First-principles data

ligand redistribution CoCl2(g) + Al(C2H5)3(g) → Co(C2H5)Cl(g) + Al(C2H5)2Cl(g) by ωB97X-D3(BJ) → Co-C distance (new bond in the first product) 1.95 Å, Co-C Mayer bond order (new bond in the first product) 1.02, Hirshfeld charge on the Co in the first product 0.49 e, Al-Cl distance (new bond in the second product) 2.11 Å, Al-Cl Mayer bond order (new bond in the second product) 1.14, Hirshfeld charge on the Al in the second product 0.56 e